DFT results

## (100) face of ZnCl₂ in the δ phase, ligand transfer Cl* + Sn(acac)2 → acac* + SnCl(acac), which hands acac to a top Zn atom (originally bonded to 4 Cl), cell area 1.82 nm²
HSE06-D3(BJ)//r²SCAN+rVV10 results
remark: not checked against measurements; the product has a lower form
E_rxn, isolated reactants to isolated products: 0.33 eV

## Ta(110) with 7.3×10¹⁴ F/cm² on its terrace, etch step *TaOF + *F → TaOF2(g) (the Ta is an adatom, and takes F from the terrace), cell area 1.23 nm²
rev-vdW-DF2//r²SCAN+rVV10 results
remark: not checked against measurements; its electronic state is in doubt
reaction energy to the adsorbed products, before desorption: 0.22 eV

## the reaction Al(C2H5)(acac)* → Al(acac)* + C2H5* on Al-terminated Ni2Al3(10-11), acac: acetylacetonate
r²SCAN+rVV10//rev-vdW-DF2 results
remark: this method puts whole depositions too far uphill
surface reaction energy ΔE, each adsorbate in its own cell: 0.42 eV

## bond scission of adsorbed SiH₂F that gives SiH₂* and F* on platinum (111)
r²SCAN+rVV10//rev-vdW-DF2 results
remark: not checked against measurements
surface reaction energy ΔE, each adsorbate in its own cell: 1.30 eV

## cyclo[C(CCH₂)CHCHCHCH]* → cyclo[C(CCH₂)CCHCHCH]* + H* on Co/Si-terminated CoSi₂(110)
rev-vdW-DF2 results
remark: not checked against measurements
surface reaction energy ΔE, each adsorbate in its own cell: -0.05 eV

## reaction MoI* → Mo* + I* on Mo/Si-terminated tetragonal MoSi2(110)
optB88-vdW//rev-vdW-DF2 results
remark: this method puts whole depositions too far uphill
surface reaction energy ΔE, each adsorbate in its own cell: 0.55 eV

## amorphous SiOCN with 11% H (modelled as Si40O40N18C10H14), reaction Si-N + HBr → Si-Br + H-N of one molecule with one Si-N bond, at one 1.75 Å bond picked for a low transition state and for a low product, with the attacked Si bonded to 2 O and 2 N, and the leaving N to 3 Si at angles of 125° and 126° to the bond
rev-vdW-DF2 on r²SCAN+rVV10 geometries results
remark: the same calculation in r2SCAN+rVV10 missed its lab check on reaction energies; the glass is a bond-switching model
reaction energy relative to the gas-phase molecule and the pristine glass (negative = exothermic): -0.79 eV

## hydrogenated amorphous SiC with 42 atomic percent hydrogen (simulated as Si₄₀C₄₄H₆₀), reaction Si-C + HCl → Si-Cl + H-C of one molecule with one Si-C bond, at one typical 1.88 Å bond of the attacked SiC4 unit, leaving-group C attached to 2 H and 2 Si, its other bonds at 107°, 108° and 111° to this one
r²SCAN on r²SCAN+rVV10 geometries results
remark: the same calculation in r2SCAN+rVV10 missed its lab check on reaction energies; the glass is a bond-switching model
reaction energy relative to the gas-phase molecule and the pristine glass (negative = exothermic): 1.37 eV

## elementary step Al(CH₃)₂Cl* + * → Al(CH₃)₂* + Cl* on NiAl(100) with Al termination
optB88-vdW//rev-vdW-DF2 results
remark: this method puts whole depositions too far uphill
surface reaction energy ΔE, each adsorbate in its own cell: -0.14 eV

## Br loss from SiBr₂* to give SiBr* and Br* on the Si-terminated (101̄2) facet of NbSi₂ already carrying 15.6 Si adatoms per nm², A = 1.53 nm²
RPBE//rev-vdW-DF2 results
remark: not checked against measurements; the surface itself rearranges; an adsorbed state may be short-lived; the layer rearranges into a lower form than its reference; the layer has a lower arrangement that the search missed; the layer is metastable
surface reaction energy ΔE, each adsorbate in its own cell: -0.30 eV

## reaction Al(CH3CH(CH2)CH3)Cl2* → Al(CH3CH(CH2)CH3)Cl* + Cl* on Al-terminated D023-ZrAl3(110)
rev-vdW-DF2 results
remark: this method puts whole depositions too far uphill
surface reaction energy ΔE, each adsorbate in its own cell: -0.01 eV

## Si₀.₅Ge₀.₅(100)-(2×1) slab with every dimer atom bonded to a single F, etch step F(g) → F (on the site's own Si), with the surface's Si-Si parted (the first reaction of F• near the Si-Ge dimer bond of (*GeF)(*Si)2SiF), initial-state d(Si–F) = 1.59 Å, d(Si–Si) = 2.35, 2.36 Å, d(Si–Ge) = 2.47 Å, 1.22 nm² surface cell
r²SCAN+rVV10 results
remark: not checked against measurements; its electronic state is in doubt; one random arrangement of the alloy
ΔE from the separated reactants to the product: -3.65 eV